| crystal | system | method | remark | core-level Ta 4f7/2 binding energy (from the Fermi level, calibrated to one measured line) [eV] | core-level Ta 4f7/2 binding-energy shift (relative to the substrate's own line) [eV] |
|---|---|---|---|---|---|
| bare Ta(110) surface | surface Ta atom (bonded to 10 Ta, and to N of the adsorbate; 0.4 Å above the adsorbate-free surface's top heavy atom) beside intact adsorbed SiMe3(NHSiMe3), areal coverage of 0.81 per square nanometer | PBEsol ΔSCF on r2SCAN+rVV10 geometries | its lab check passed, but had no case like this | 22.38 | 0.82 |